## BiSeBr [Pnma]
r2SCAN+rVV10 results
static dielectric constant ε0: 33.4

## rock-salt LaAs [Fm-3m]
HSE06 results
net magnetic moment μ: 0.00 μB per atom

## CsGaO2 [Pbca]
r2SCAN results
density: 5.48 g cm⁻³
ΔE vs. competing phases: 12 meV/atom
cohesive energy: 4.28 eV per atom

## NiSi5P4 [I-4]
derived from perturbation theory for the dielectric response (r2SCAN) results
highest principal index of refraction: 4.04
⟨Z*⟩(Ni): -2.94 e

## FePdP6 [C2/m]
r2SCAN results
density: 4.68 g cm⁻³
ΔE vs. competing phases: 24 meV/atom
cohesive energy: 4.02 eV per atom
N(EF): 0.04 per eV per atom

## Sr2ScAsO6 [Fm-3m]
r2SCAN results
net magnetic moment μ: 0.00 μB per atom

## Re2TcSi2 [I4/mmm]
r2SCAN with the coupling to phonons results
electronic heat capacity coefficient γel (r2SCAN functional): 4.30 mJ/(mol K²)

## 2H-SiC [P63mc]
r2SCAN+rVV10 results
ΔHf: -0.32 eV per atom
experiment: SiC (3C, F-43m): formation enthalpy -64 kJ/mol